Formula  Space group  System  Theory  Remark  Result
Hf$_{2}$CSi  Pmn2$_{1}$, orthorhombic  Al$_\text{Si}$, 1 out of 8  PBEsol  -  a-axis lattice constant 3.181 Å; cell parameter along the b axis 7.119 Å; c lattice constant 5.403 Å; mean dopant-site bond length (CN = 9) 2.750 Å; lattice volume change on a per-atom basis -0.960 %
PVC$_{2}$  -  atomically thin sheet  LDA  doubtful  conduction band minimum below the vacuum level 6.23 eV
CdHgSeTe  R3m  Cl substituting for Se, 1 in 7  PBEsol  doubtful: it includes the strain energy of another functional's geometry  substitutional energy 0.22 eV
In3Ga2Sb5  Cm  -  r²SCAN  -  a-axis lattice constant 14.95 Å; cell parameter along the b axis 4.510 Å; c lattice constant 11.07 Å
EuGe2-type CaSi$_{2}$ (11$\bar{2}$0) surface  -  11.6-Å-thick slab  PBEsol  -  average distance from each atom to its closest neighbor 2.601 Å; z$_{max}$ − z$_{min}$ of the slab's atomic positions 10.12 Å; shortest nearest-neighbor distance 2.350 Å
ZrZn2Ga  P4/mmm  neutral Zn-on-Ga antisite, 32-atom cell, from the pure elements  PET-OMAD-S (machine-learned potential)  -  E$_{form}$ 0.65 eV
Fe$_{2}$Co$_{2}$PtNi$_{3}$  P4mm, tetragonal  -  PBE  -  a-axis lattice constant 3.629 Å; c lattice constant 7.173 Å
LN-type ZnSnO$_{3}$  -  Au$_\text{Zn}$, 1 out of 8  PBEsol  -  a-axis lattice constant 5.324 Å; c lattice constant 14.07 Å; mean dopant-site bond length (CN = 3) 2.182 Å; lattice volume change on a per-atom basis 1.745 %